MoTe2, nanosheet | DFT-PBE | electron affinity 3.72 eV
MgZnO2 in P3m1, +2% biaxial strain in the (10-10) plane, other dimensions held | DFT-PBE | energy relative to the unstrained cell 7.541 meV/atom | mean in-plane stress, positive in tension 4.976 GPa
PdNiGe2 in P21/m, -1.5% biaxial strain parallel to (010) | DFT-PBEsol | volume 14.4 Å³ per atom
In3SbSeTe5 in Cm | PET-OMat-S (machine-learned potential) | volume 33.3 Å³ per atom